DFT results

Zn2Al3CrS8 in No. 166 was studied in r2SCAN+rVV10 (remark: doubtful: it includes the strain energy of another functional's geometry), where its energy relative to the composition-weighted average of ZnCr2S4 and ZnAl2S4 in their I41/amd forms equals -2.312 meV per atom.